Simulation summary

pseudomorphic Cu film on Ag(100) / r2SCAN+rVV10 (remark: this method missed its lab check on wetting) / energy per atom to add monolayer 1 from the unstrained bulk metal (negative if it wets) 0.57 eV / energy per atom to add monolayer 2 from the unstrained bulk metal 0.04 eV / energy per atom to add monolayer 3 from the unstrained bulk metal 0.07 eV / change in surface energy from the first monolayer, against the bulk metal 1.10 J/m² / binding energy per atom of the first monolayer against free atoms (positive if bound) 3.57 eV / energy per atom to bury the first monolayer under the substrate's top layer -0.33 eV
polar Pca2₁ phase of HfO2 with 9.38 cat.% Cd and compensating vacancies on 4.69% of O sites, zero stress, one Hf29Cd3O61 special quasirandom structure (SQS) / LDA (remark: not checked against measurements) / lattice constant a 5.160 Å / lattice constant b 4.999 Å / lattice constant c 5.033 Å
bare tungsten(110), reaction Hf(NMe2)4 → Hf(NMe2)3* + NMe2* (Hf(NMe2)4 = tetrakis(dimethylamido)hafnium) at a full inhibitor layer of bis(dimethylamino)dimethylsilane (bound by SiMe2(NMe2)2 → SiC4H12N* + C2H6N*; 1.3 per nm²), cell footprint 1.48 nm², gas pressure set to 10 Pa / transition-state theory on r2SCAN+rVV10 (remark: not checked against measurements; an unconfirmed saddle; the inhibitors move aside, over an unknown barrier; the product can fall back, so it assumes a further step that takes 1 s; with estimated vibrations) / log10 of the net rate per site in s⁻¹, ignoring competing reactions (150 °C) -29.6 / log10 of the net rate per site in s⁻¹, ignoring competing reactions (250 °C) -27.7 / log10 of the net rate per site in s⁻¹, ignoring competing reactions (350 °C) -26.4
bare (110) face of RuAl, I atom (in ISi; bonded to Si) of reacted SiI4 (split into ISi (on Ru) and 3 × I (on Ru)), adsorbed at a surface density of 1.00 × 10¹⁴ per cm² / PBEsol ΔSCF on r2SCAN+rVV10 geometries (remark: its lab check passed, but had no case like this; other products may be lower; a charge-transfer final state, so the main line may lie higher) / core-level I 3d5/2 binding energy (from the Fermi level, calibrated to one measured line) 619.66 eV
yttrium- and gadolinium-doped Pca2_1 HfO2 with the two dopants on 3.12% and 3.12% of the cation sites respectively and 1.56% of the O sites vacant for charge compensation, σ = 0, Hf30YGdO63 SQS (one configuration), homogeneous P reversal through Pbcm, O anions traversing the metal planes / r2SCAN (remark: not checked against measurements) / switching barrier 173.2 meV per formula unit / energy of the reversed state relative to the start, with the dopants left in place 3.3 meV per formula unit / spontaneous polarization (half the charge switched along c) 68.3 μC/cm²
a-SiO2 with a surface OH coverage of 4.1 per nm², bis(acetylacetonato)dicarbonylruthenium adsorbed on a full inhibitor layer of acetic acid (bound by AcOH + OH* → C2H3O2* + H2O; 3.4 per nm²), slab cell with a surface area of 1.45 nm² / r2SCAN+rVV10 (remark: crowded by its periodic images; one patch of a glass that a learned potential made; the slab has a lower form) / shortest distance from the molecule's O to an inhibitor's H 2.16 Å / height of the precursor's Ru above the undisturbed layer's top heavy atom 0.8 Å / net Bader charge of the adsorbed molecule 0.03 e
gaseous ReCp(CO)3 / PBE0-D3(BJ) / dipole moment 4.77 D / HOMO energy -6.83 eV / computed HOMO-LUMO gap 6.17 eV / zero-point energy 292.1 kJ/mol / standard entropy at 298 K 446 J/(mol K) / harmonic wavenumber of the strongest infrared band 2047 cm-1
the reaction H2O* → OH* + H* on Al-terminated Al3Ta(110) / RPBE//rev-vdW-DF2 (remark: not checked against measurements) / reaction energy (each species adsorbed separately) -0.72 eV
bare ruthenium(0001), tricarbonyl(2,3-dimethylbutadiene)ruthenium adsorbed on a full inhibitor layer of butanal (bound by butanal → C4H7O* + ½ H2; 3.8 per nm²), slab cell with a surface area of 1.57 nm² / transition-state theory on r2SCAN+rVV10 (remark: not checked against measurements; with estimated vibrations) / log10 of the rate constant of molecular desorption in s⁻¹ (150 °C) 12.5
4H-SiC (space group P63mc), As on Si's site next to interstitial H, 4H polytype, charge 0, on the Si site with 4 C at 1.88 to 1.89 Å, atom: C with 4 Si at 1.86 to 1.89 Å, 2.2 Å from the defect / r2SCAN ΔSCF (remark: such values missed their lab check) / core-level C 1s binding-energy shift (relative to the same site in the perfect crystal) -0.24 eV / core-level C 1s binding-energy shift (relative to the mean over C's sites in the perfect crystal) -0.22 eV / initial-state part of the C 1s shift (relative to the same site in the perfect crystal) -0.21 eV / final-state (screening) part of the C 1s shift (relative to the same site in the perfect crystal) -0.03 eV
hydroxylated wurtzite ZnO(0001) (5.6 bridging OH nm⁻²), reaction O-ZnEt* + OH → O-Zn(OH)* + Et (ligand's substitution by a radical; following O-H* + ZnEt2 → O-ZnEt* + C2H6; the grafted Zn is bonded to one O and one OH of the surface), lateral cell area of 1.08 nm² / RPBE//r2SCAN+rVV10 (remark: not checked against measurements; the polar slab has an unscreened field; the surface has already gained unpaired spins) / adsorption energy before reaction (negative if bound) -1.83 eV
substitutional vanadium at the Pt site in free-standing monolayer 1T-PtSe2 / rev-vdW-DF2 / most stable charge with Fermi level in mid gap 0.00 e
orthorhombic SnPdCa (space group #62), r2SCAN cell and atomic positions, with c > a > b / LAK / ballistic conductance per area (across the (111) plane) 0.388 ×10¹⁵ S/m²
the aqueous conversion of [Pb(C3H2O4)(H2O)3] (distorted seesaw, singlet, ligand bound by 1 carboxyl O) to [Pb(C3H2O4)(H2O)] (trigonal pyramidal, singlet, ligand bound by 2 carboxyl O), balanced by liquid water; ligand, in any protonation state: malonate / PBE0-D3(BJ)/SMD//B3LYP-D4 with no outer waters (remark: not checked against measurements) / standard Gibbs energy change at 25 °C -12.3 kJ/mol
a-In–Ga–Zn–O with cation ratio In:Ga:Zn = 1:1:4, Zn atom (bonded to 4 O; 3.82 Å from the defect) at an O vacancy holding one H (charge -1; as H on metal; the missing O was bonded to 1 In, 1 Ga and 2 Zn; nearest metals Zn at 1.6 Å, In at 1.6 Å, Zn at 2.1 Å, Zn at 2.4 Å and Ga at 2.9 Å) / HSE06 on r2SCAN geometries (remark: such values missed their lab check; a learned potential made the glass; it may ionize in a larger cell; metals trap two of the electrons, and in HSE06 such forms are almost never as stable as charge +1) / quadrupole coupling C_Q of ⁶⁷Zn -15.7 MHz
the reaction Ir(MeCp)(chd)* → Ir(chd)* + (MeCp)* on Ir(111) precovered with 3.7 NH per nm², 1.61 nm² cell, chd: 1,3-cyclohexadiene / RPBE//rev-vdW-DF2 (remark: the search may have missed a lower arrangement of the layer; DFT didn't follow the whole path; the reactant is unbound in this method, so this means little) / activation barrier from the adsorbed reactant 1.72 eV
cyclo[CH2CH2CH2CH2CHCH] adsorbed on Al-terminated Al3Ti(110) / optB88-vdW//rev-vdW-DF2 (remark: the same calculation in rev-vdW-DF2 missed its lab check) / adsorption energy (negative if bound) -0.65 eV / formation energy (against CH4(g) and H2(g)) 4.57 eV
lone antimony atom on a free-standing one-layer 1H-MoS2 membrane with one missing S atom in the top face / HSE06+rVV10 on r2SCAN+rVV10 geometries (remark: not checked against measurements) / barrier to pass through the sheet from where it lands (from above) 7.60 eV / barrier to pass through the sheet from where it lands (from below) 4.62 eV
a-InGaZnO4, O atom (bonded to 2 In and 2 Zn; 2.67 Å from the defect) at interstitial H (charge +1; as a hydroxyl; nearest metals Ga at 2.4 Å, Zn at 2.5 Å, Zn at 2.7 Å, Zn at 2.8 Å and Ga at 3.0 Å) / r2SCAN (remark: such values missed their lab check; a learned potential made the glass) / quadrupole coupling C_Q of ¹⁷O -2.87 MHz / field-gradient asymmetry η 0.75
wurtzite-structure Al0.83Sc0.17N with 4.17% of its cation sites occupied by Lu, zero stress, one Al38Sc8Lu2N48 special quasirandom structure (SQS) / r2SCAN+rVV10 / mean Born effective charge of Al (perpendicular to c) 2.59 e / mean Born effective charge of Al (along c) 2.72 e / mean Born effective charge of Lu (perpendicular to c) 2.79 e / mean Born effective charge of Lu (along c) 3.11 e / mean Born effective charge of Sc (perpendicular to c) 3.01 e / mean Born effective charge of Sc (along c) 3.23 e
biaxially strained Cl-covered Si(001)-(2×1), ε = +1.5%, reaction H(g) + Cl* → HCl(g) (abstraction by a radical) at a surface Si atom, lateral cell area of 2.44 nm² / transition-state theory on HSE06-D3(BJ)//r2SCAN+rVV10 (remark: r2SCAN+rVV10 missed its lab check on barriers) / log10 of the rate of crossing the barrier in s⁻¹ (from the gas at 1 Torr, per free site, 400 °C) 3.4 / log10 of the rate of crossing the barrier in s⁻¹ (from the gas at 1 Torr, per free site, 600 °C) 4.0 / log10 of the rate of crossing the barrier in s⁻¹ (from the gas at 1 Torr, per free site, 800 °C) 4.4 / log10 of the rate of crossing the barrier in s⁻¹ (from the gas at 1 Torr, per free site, 1000 °C) 4.7
amorphous In-Ga-O with In:Ga = 1:1, Ga atom (bonded to 5 O; 3.61 Å from the defect) at an O vacancy holding two H (charge 0; as two H on metals; the missing O was bonded to 1 In and 2 Ga; nearest metals Ga at 1.8 Å, In at 2.1 Å, Ga at 2.9 Å, Ga at 3.0 Å and Ga at 3.3 Å) / HSE06 on r2SCAN geometries (remark: such values missed their lab check; a learned potential made the glass; includes a lasting rearrangement of the glass) / quadrupole coupling C_Q of ⁷¹Ga -10.4 MHz
fluorinated α-Al2O3(0001) with 15.3 F/nm², reaction Al* + F* + HCl(g) → AlCl* + HF(g) at a top Al atom (originally bonded to 3 O and 3 F), A = 1.37 nm² per surface cell / rev-vdW-DF2//r2SCAN+rVV10 (remark: not checked against measurements) / reaction energy of the ligand's uptake 1.10 eV
monoclinic HfO2 (space group #14), H–Zr complex (H_i–Zr_Hf), charge -1, atom: Zr with 1 H at 1.98 Å and 7 O at 2.07 to 2.35 Å, part of the defect / r2SCAN ΔSCF (remark: such values missed their lab check, which had only other elements; less sure, as charge may have moved towards the hole) / core-level Zr 3d binding-energy shift (relative to Zr on Hf's site at charge 0) -0.61 eV / final-state (screening) part of the Zr 3d shift (relative to Zr on Hf's site at charge 0) -0.17 eV
dissociative ionization of gaseous Sb(SiH3)2 by electron impact to give Sb(SiH3) + SiH3⁺ + 2 e⁻ / B2GP-PLYP-D3(BJ)//ωB97X-D3(BJ) (remark: not checked against measurements) / thermochemical threshold energy at 0 K 10.38 eV
polar orthorhombic (Pca21) ZrO2 with Sc on 18.8% of the cation sites and compensating vacancies on 4.69% of the O sites, stress-free, one quasi-random Zr26Sc6O61 cell, single domain, axis 1 the long one and 3 along the polarization as counted from fluorite / PBEsol (remark: not checked against measurements; a more distorted form of the stress-free polar phase is lower) / elastic constant C11 297 GPa / elastic constant C22 366 GPa / elastic constant C33 379 GPa / elastic constant C23 126 GPa / elastic constant C13 103 GPa / elastic constant C12 137 GPa
In-terminated InP(001) capped with Al2O3, In atom (bonded to 3 O at 2.06 to 2.35 Å and 2 P at 2.57 to 2.73 Å; 0.3 Å into the InP from the interface) in a stack / HSE06 ΔSCF (remark: atoms' shifts narrowly missed their lab check; one small model of the interface) / core-level In 3d binding-energy shift (relative to the mean line inside the InP) -0.04 eV
perovskite SrTiO3, (001) film clamped to the lattice of SrIrO3, space group Ima2, pseudocubic axes a ≤ b / r2SCAN+rVV10 (remark: not checked against measurements; the cell is polar, so this may be a frozen ferroelectric's response; omits the quantum motion that keeps real SrTiO3 non-polar) / ionic polarization from formal charges 16.7 μC/cm²
neutral O atom interacting with a neutral Cs atom in vacuum, zero of energy at infinitely separated atoms, lowest electronic state obtained / scalar-relativistic LDA (remark: not checked against measurements) / interaction energy (1.8 Å apart) -3.202 eV / interaction energy (2 Å apart) -3.967 eV
organosilicate glass (SiCOH) with CH3/Si = 1/3 (Si30C10O55H30 model), reaction Si-O + NH3 → Si-NH2 + H-O of one molecule with one Si-O bond, initial adsorbate-free structure, one representative bond, r = 1.6 Å, attacked atom Si (neighbors O ×4), leaving atom O (neighbors Si ×2, bond angle 153°) / r2SCAN+rVV10 (remark: the glass is a bond-switching model) / Bader charge of the attacked Si 3.27 e / Bader charge of the leaving O -1.65 e
one Ag atom on free-standing graphene with a divacancy whose 4 rim atoms are replaced by N / rev-vdW-DF2 on r2SCAN+rVV10 geometries (remark: the same calculation in r2SCAN+rVV10 missed its lab check) / binding energy (at its deepest site, against the free atom, positive if bound) 2.10 eV / energy relative to the free atom (at the transition state for passing through) -1.95 eV / energy relative to an adatom on the pristine sheet (at its deepest site) -1.94 eV / energy relative to an adatom on the pristine sheet (at the transition state for passing through) -1.78 eV
near-interface V_O in a SiO2/Si3N4 stack, d = 1.4 Å from interface 2 into a-SiO2, local coordination 2 × Si / HISS (remark: one site in one model; a metastable level in HSE06; the defect moves or rebonds away from this site; the same calculation in HSE06 missed its lab check) / transition level above valence band of amorphous Si3N4 (+1/0) 0.56 eV